MACE-MPA-0 (machine-learned potential) gives Fe6AlSnC2 (Fm-3m) a lowest q = 0 optical phonon frequency ν_opt (minus sign if imaginary) of 81.09 1/cm.